Computed values

* RhCo2 in P-3m1: DFT (PBE) net magnetic moment 1.39 μB/atom
* HfSiO4 in F-43m: PBEsol0 calculated smallest direct gap 7.111 eV
* Ti6GaAs in #187: SevenNet-l3i5 (machine-learned potential) elastic constant C44 34.36 GPa
* VTaNb2N4 in #156, ordered P3m1 structure with 14% unlike-atom pairs: PET-OMat-S (machine-learned potential) volume 10.5 Å³/atom
* HfSnS2Se2 in P3m1, -3.6% biaxial strain in the (0001) plane: DFT (PBE) calculated smallest direct gap 1.003 eV
* InGaN2 in #8, uniaxial strain ε = -4.5% along [001]: DFT (PBEsol) hole mass (harmonic mean over directions) 0.180 m_e, energy relative to the unstrained cell 17.24 meV/atom, uniaxial stress, positive in tension -8.796 GPa
* HfZrTi2Si2Ge2 in #6: revPBE density of states within about 0.4 eV of the Fermi level 0.378 states/eV per atom
* cubic perovskite KMgF3: DFT (PBEsol) mean electron effective mass 0.51 m_e
* HfPtTi in #62, pressurized to 10 GPa: DFT (PBE) lattice constant a 6.360 Å, lattice constant b 4.302 Å, lattice constant c 7.703 Å, density 13.28 g/cm³, mean distance to the nearest neighbour 2.600 Å, mean distance from the Pt site to its 9 nearest neighbours 2.763 Å
* WRuN2 in Cc: r2SCAN meta-GGA density of states within about 0.4 eV of the Fermi level 0.363 states/eV per atom
* RuCo2Si6 in #164, uniaxial strain ε = +1.5% along [0001]: MACE-MPA-0 (machine-learned potential) energy relative to the unstrained cell 1.308 meV/atom, uniaxial stress, positive in tension 2.026 GPa
* HfTi3N4 in #123: SevenNet-l3i5 (machine-learned potential) volume 10.2 Å³/atom
* TaVN2 in #187: DFT (PBEsol) (remark: without LO-TO splitting) highest zone-center phonon frequency 652 cm-1
* CrMnB8 in C2/m: DFT-LDA net magnetic moment 0.04 μB/atom
* Ag2ClBr in #166: GFN1-xTB (tight binding) shear modulus (Hill average) 9.05 GPa, Young's modulus (Hill average) 25.80 GPa, elastic constant C11 72.95 GPa, elastic constant C12 50.76 GPa, elastic constant C13 54.23 GPa
* TaNb3C2N2 in #139, (001) biaxial strain, ε = -0.5%: r2SCAN meta-GGA strain normal to the (001) plane 0.207 %